Calculations on the H-N pair (interstitial H and interstitial N) in Ru (P63/mmc) (96-site supercell, 4.26 Å apart, sharing no host neighbours, H beside 6 Ru, N beside 6 Ru) with r²SCAN yield a change in the relaxation volume on pairing of -0.1 Å³, a largest displacement of a host atom of 0.12 Å, a Bader charge of H of -0.20 e, a shortest H-Ru distance of 1.92 Å, a Bader charge of N of -1.09 e and a shortest N-Ru distance of 2.01 Å.